Calculated properties

r2SCAN-L run on TiCoAl₅ (P4/mmm, tetragonal) finished: density of states within about 0.4 eV of the Fermi energy = 0.408 states/eV per atom
SOGGA11 run on HfZrTiTe₆ (P3m1, trigonal), neutral interstitial Zr, 36-atom cell finished: density of states within about 0.4 eV of the Fermi energy = 0.472 states/eV per atom
HSE06 run on ordered BaCu₂Sn₀.₅Ge₁.₅ (P4̄m2, tetragonal), neutral Ge vacancy (4-fold site), 30-atom cell finished: density of states within about 0.4 eV of the Fermi energy = 0.425 states/eV per atom
r2SCAN+rVV10 run on LuPdAl (P31m, trigonal), Ag substitutional on Pd (6-fold site), 1 in 9 finished: density of states within about 0.4 eV of the Fermi energy = 0.554 states/eV per atom
N12 run on RuCoNiAl (I4̄m2, tetragonal) finished: density of states within about 0.4 eV of the Fermi energy = 1.191 states/eV per atom, spin polarization around the Fermi energy = -30.84 %, largest on-site spin moment = 1.301 Bohr magnetons
r2SCAN run on Ca₂BiO₄ (Fd3̄m, cubic), neutral Ca vacancy, 56-atom cell finished: density of states within about 0.4 eV of the Fermi energy = 0.294 states/eV per atom
r2SCAN+SOC run on La2Ir4CuP3 (P-4m2), As substituting for P (5-fold site), 1 in 9 finished: density of states within about 0.4 eV of the Fermi energy = 0.409 states/eV per atom
PBEsol run on Ni₆ZnSn (P6̄m2, hexagonal), Fe substitutional on Ni (site 2 of 2), 1 in 18 finished: density of states within about 0.4 eV of the Fermi energy = 1.042 states/eV per atom, spin polarization around the Fermi energy = -22.74 %, largest on-site spin moment = 2.713 Bohr magnetons
LDA run on Ti₃WAl₂C₂ (P3m1, trigonal), neutral W antisite on the Al site (next to 6 Al and 6 Ti), 32-atom cell finished: density of states within about 0.4 eV of the Fermi energy = 0.508 states/eV per atom
rVV10 run on TiHfTaSe₆ (P1, triclinic), neutral Ta vacancy, 36-atom cell finished: density of states within about 0.4 eV of the Fermi energy = 0.298 states/eV per atom
HSEsol run on Hf₃CoGe₂ (Pnma, orthorhombic) finished: density of states within about 0.4 eV of the Fermi energy = 0.427 states/eV per atom
r2SCAN run on Ta₇Mo (Im3̄m, cubic) finished: density of states within about 0.4 eV of the Fermi energy = 1.161 states/eV per atom